r²SCAN+rVV10 gives the band of the Si-O stretch of O bonded to Hf and Si (one mode per cell) at the reacting site after the step O-H* + Hf(NMe2)4 → O-Hf(NMe2)3* + HNMe2 on β-Si3N4(0001) with 6.0 OH and 6.0 NH per nm² (1.5 nm² cell) (remark: not checked against measurements; the product may have lower forms) an integrated IR absorption intensity per cell, polarised along the surface normal of 160 km/mol.

LAK on r²SCAN geometries gives a Ga atom (bonded to 4 O; 3.53 Å from the defect) at interstitial H (charge -1; as H on metal; nearest metals Ga at 1.5 Å, Ga at 2.5 Å, Ga at 2.8 Å, Ga at 3.0 Å and Ga at 3.1 Å) in amorphous Ga-Zn oxide (Ga:Zn = 2:1) (remark: such values missed their lab check; a learned potential made the glass; usually not the lowest form at this charge) a ⁷¹Ga QCC (C_Q) of -15.4 MHz.

PBEsol ΔSCF on r²SCAN geometries predicts that N replacing O next to interstitial Li in baddeleyite-type hafnium(IV) oxide (charge 0, on the O site with 4 Hf at 2.14 to 2.25 Å, atom: Hf with 6 O at 2.10 to 2.28 Å, 1 N at 2.14 Å and 1 Li at 2.40 Å, 2.1 Å from the defect) (remark: such values missed their lab check, which had only other elements; the frozen core may make Hf's shifts 10 to 20% too large) has a Hf 4f binding energy shift with respect to the pristine bulk of -0.42 eV.

transition-state theory on PBEsol predicts that a single W adatom on Cu(100) with Pt in a quarter of its top layer (remark: not checked against measurements; a lower site may have been missed; the adatom is metastable, as it's lower once it enters or rearranges the surface; functionals disagree on its spin; the added element's arrangement is assumed; the prefactor is assumed, and may be tenfold off) has a per-path rate constant for adatom exchange with a surface atom at 25 °C of 56000 s⁻¹, a per-path rate constant for adatom exchange with a surface atom at 100 °C of 2.9e+06 s⁻¹, a per-path rate constant for adatom exchange with a surface atom at 250 °C of 2.8e+08 s⁻¹ and a per-path rate constant for adatom exchange with a surface atom at 400 °C of 3.8e+09 s⁻¹.

DD-PBE0 on HSE06 geometries gives Mn replacing Hf in zircon-type hafnium(IV) silicate (charge +2, spin 5/2, about Cs symmetry, nucleus: Hf with 8 O at 2.07 to 2.34 Å, 3.37 Å from the atom with the most spin) (remark: hardly checked against measurements for such a metal; the isotropic part lacks core polarization) a ¹⁷⁷Hf Fermi contact hyperfine interaction of 2.00 MHz and an axial part (A∥ − A_iso)/2 of the ¹⁷⁷Hf hyperfine tensor of 0.22 MHz.

r²SCAN+rVV10 predicts that the initially clean α-Al2O3(1-102) surface after adsorption of 4.1 HF molecules per nm² (1.22 nm² cell) has a number of broken back bonds per cell of 0.

ωB97X-D3(BJ) gives the pre-reaction complex of the gas-phase ligand exchange RhCl(CO)2 + SiF4 → RhF(CO)2 + SiClF3 (singlet) a Rh-Cl bond length (bond that breaks during the reaction) of 2.29 Å, a Mayer bond order (MBO) of the Rh–Cl bond cleaved during the reaction of 0.72, a Si-F bond length (bond that breaks during the reaction) of 1.61 Å, a Mayer bond order (MBO) of the Si–F bond cleaved during the reaction of 0.96, a r_Rh–F (bond formed during the reaction) of 2.26 Å and a Mayer bond order of the Rh–F bond formed in the reaction of 0.12.

PBEsol ΔSCF on r²SCAN+rVV10 geometries gives a surface Ta atom (bonded to H and 10 Ta; level with the adsorbate-free surface's top heavy atom; one of 2 alike) beside reacted OH (split into O (on Ta) and H (on Ta)) on bare Ta(110) (coverage 0.81 per nm²) (remark: other products may be lower) an EB(Ta 4f7/2) (EF = 0, calibrated to one experimental line) of 21.99 eV and a tantalum 4f7/2 core-electron binding energy shift (ΔCEBE) from the same level in the substrate of 0.42 eV.

ωB97M-V/SMD//B3LYP-D4 gives the aqueous cleavage of the Si-O bond of SiF3-OAl(OH)2(H2O) (a cluster model of a silicate of Al) by water (helped by H3PO4) (3 further explicit waters, etchant at 1 mol/L, associative path) (remark: this method missed its lab check; the metal has fewer neighbors than in many solids, so may react far more easily than its film; the metal may hold too few waters; forms with a further bridge, which can be much lower, were left out) a Δ‡G at 25 °C (greatest increase from the reactants or any preceding local minimum) of 45.3 kJ mol⁻¹ and a log10 of the per-bond transition state theory rate in s⁻¹ at 25 °C in 1 M etchant of 4.9.

HSE06-D3(BJ)//r²SCAN+rVV10 with a ωB97M-V cluster correction predicts that the reaction SiH2(NEt2)2 → SiH2(NEt2)* + NEt2* (dissociative adsorption) on clean α-quartz SiO2(0001) with its dangling bonds closed by Si-O-Si linkages (1.44 nm² cell) (remark: not checked against measurements; another bond may react more easily; may be largely strain) has a relative energy of the product (non-interacting reactants taken as zero) of 2.92 eV.

rev-vdW-DF2 predicts that NO adsorbed on Ru(0001) precovered with 2.9 PF3 per nm² (1.02 nm² cell) has a q_ads (Bader) of -0.63 e, an adsorption-induced work function change of 0.14 eV and a highest unscaled harmonic adsorbate frequency ω_max of 1408 cm^-1.

r²SCAN+rVV10//rev-vdW-DF2 gives the reaction HI* → H* + I* on Si-terminated tetragonal WSi2(112) precovered with 14.5 F per nm² (1.24 nm² cell) (remark: the same calculation in rev-vdW-DF2 missed its lab check on clean surfaces' barriers; the surface itself rearranges; the layer rearranges into a lower form than its reference; the layer has a lower arrangement that the search missed; counts from the reactant's rearranged layer; the top may be too high, as its layer is in a higher form than the reactant's; may include a further rebuilding of the surface) an activation energy from the adsorbed reactant of 0.46 eV.

optB88-vdW predicts that elemental phosphorus (P) (space group Cmce, orthorhombic) (black-phosphorus-type structure, axes a < c < b, in tension along [100], other stresses relaxed) (remark: past the first instability in r2SCAN+rVV10) has a true stress at 22.5% elongation of 16.7 GPa, a true stress at 25% elongation of 17.0 GPa, a true stress at 27.5% elongation of 16.7 GPa and a true stress at 30% elongation of 16.1 GPa.

r²SCAN+rVV10//rev-vdW-DF2 gives the decomposition of Si3H8* to SiH3SiHSiH3* + H* over Co/Si-terminated CoSi(100) in the presence of coadsorbed PF3 (4.3 nm⁻²) (1.17 nm² cell) (remark: the same calculation in rev-vdW-DF2 missed its lab check on clean surfaces' barriers; the slab's lower magnetic state isn't used; further bonds break past the saddle) an activation energy from the adsorbed reactant of 1.24 eV and a transition-state energy relative to the gas-phase reactant of -0.14 eV.

LAK on r²SCAN geometries gives a Zn atom (bonded to 4 O; 2.36 Å from the defect) at two interstitial H from a split H2 (charge 0; as one H on metal and a hydroxyl; the metals nearest to either H are In at 1.9 Å, Zn at 2.4 Å, Zn at 2.4 Å, Zn at 2.5 Å and Zn at 2.5 Å) in amorphous 2:1:2 indium-gallium-zinc oxide (remark: such values missed their lab check; a learned potential made the glass) a ⁶⁷Zn C_Q of -12.8 MHz.

harmonic transition-state theory on rev-vdW-DF2 gives the reaction Cu(hfac)(cod)* → Cu(cod)* + hfac* on Al-terminated θ-CuAl2(001) precovered with 1.6 hfac per nm² (1.83 nm² cell, cod: 1,5-cyclooctadiene, hfac: hexafluoroacetylacetonate) (remark: this method missed its lab check on clean surfaces' barriers; the surface itself rearranges; the layer rearranges into a higher form than its reference, and a lower one may exist; an adsorbed state may be short-lived; it may split as it lands; the barrier may be far too high, as the path may not begin at the reactant's lowest pose; may be too fast, as any rise to the separated fragments isn't counted) a decadic logarithm of the forward rate coefficient in s⁻¹ at 200 °C of 2.5, a decadic logarithm of the forward rate coefficient in s⁻¹ at 300 °C of 4.4 and a decadic logarithm of the forward rate coefficient in s⁻¹ at 400 °C of 5.8.